compound  symmetry  system  method  result
Ag3SF2  Immm  (010) surface, 7.3 Å film  MS-B86bl  work function 4.83 eV
titanium palladium telluride TiPdTe4  P-3m1, No. 164  neutral Te-on-Pd antisite (TePd), 24 atoms per supercell  TASK  DOS near E_F (about ±0.4 eV) 0.486 states/eV per atom